## GaN (wurtzite), La content 8.33% of cation sites, (0001) epitaxial film, +2% biaxial strain, alloy modeled by one Ga44La4N48 SQS
DFT-r2SCAN results
remark: not checked against measurements
static dielectric constant perpendicular to c at fixed strain: 11.94
static dielectric constant along c at fixed strain: 12.79

## methyl-functionalized amorphous SiO2 (model of SiOCH) with 2.8 Si-CH3/nm² and 1.4 OH/nm², reaction CoCp(CO)2 → Co(C5H5)(CO)* + CO (CoCp(CO)2 = dicarbonyl(cyclopentadienyl)cobalt) at a full inhibitor layer of bis(dimethylamino)dimethylsilane (bound by SiMe2(NMe2)2 + H* → SiC4H12N* + C2H7N; 0.7 per nm²), supercell area 1.45 nm², p_gas = 10 Pa
transition-state theory on optB88-vdW//r2SCAN+rVV10 results
remark: not checked against measurements; one patch of a glass that a learned potential made; the slab may have a lower form; with estimated vibrations
log10 of the forward rate constant from the adsorbed state (s⁻¹) at 250 °C: -10.6